First-principles data

According to PW91, platinum (Fm-3m, #225) has a bulk modulus B0 of 246 GPa. Experiment gives it a bulk modulus of 276.4 GPa (300 K, Vinet fit, shock compression).
At the MACE-MPA-0 (machine-learned potential) level, Mo3TiN4 (R-3m, #166) shows a ΔEf of -0.57 eV atom⁻¹.